DFT results

We ran r2SCAN meta-GGA on SrMgAuZn2 (Imm2) and found that its electric field gradient Vzz at Au is -15.7 ×10²¹ V/m², its EFG asymmetry parameter η at the Au site is 0.72, its magnitude of e²qQ/h at the Au site is 208 MHz and its highest nuclear quadrupole resonance frequency of gold is 113 MHz. We ran r²SCAN+rVV10 on Mn3Se4V (No. 35) and found that its mean atoms-in-molecules (AIM) basin volume for Mn is 14.7 Å3, its mean atoms-in-molecules (AIM) basin volume for V is 12.4 Å3 and its mean atoms-in-molecules (AIM) basin volume for Se is 35.0 Å3. When K3Sc2NpSe6 (C2/m) is calculated with r²SCAN+rVV10, the saturation magnetisation μ_0M_s is 0.14 T. We ran DD-RSH-CAM on a missing Se atom in CuInSe4Zn2 (No. 121) and found that its charge-state transition level (0/2+) referenced to the VBM is 0.84 eV and its charge-state transition level (0/2+) under the CBM is 1.16 eV. We ran r2SCAN meta-GGA on AuCuZn2 (No. 59) and found that its electric field gradient Vzz at Au is -2.53 ×10²¹ V/m² and its EFG asymmetry parameter η at the Au site is 0.05. We ran r2SCAN meta-GGA on AlGeMn6 (No. 123) and found that its occupied Mn 3d band center relative to the Fermi level is -2.74 eV, its occupied Al 3p band center relative to the Fermi level is -3.41 eV and its occupied Ge 4s band center relative to the Fermi level is -9.84 eV. When Mg4SSe3 (No. 31) is calculated with r2SCAN meta-GGA, the Kurtz–Perry effective second-harmonic generation coefficient dKP is 1.15 pm/V. We ran r²SCAN+SOC on electron carriers in As2Ge3Te6 (No. 166) (remark: The undoped crystal's own electrons and holes change the coefficient by 10 μV/K or more up to 10¹⁸ per cm³ at 300 K, up to 10²⁰ at 600 K and up to 10²⁰ at 900 K, and the second set's often at heavier doping and lower temperature too. Those values, of which some even have their sign reversed, hang on the gap, and on giving electrons and holes the same relaxation time. r2SCAN usually makes a gap too narrow) and found that its peak thermoelectric power factor per relaxation time at 300 K for a thermopower magnitude of 100 μV/K or more is 12 ×10¹⁰ W/(m K² s).